Calculated properties

[r2SCAN+rVV10] MgSnSb₂ [I-42d, no. 122]: lattice thermal conductivity along the most conductive direction at 300 K (BTE, r2SCAN) = 7.93 W m-1 K-1
[r2SCAN meta-GGA] YMn2Ge2 [I4/mmm]: net spin moment = 0.00 μ_B/atom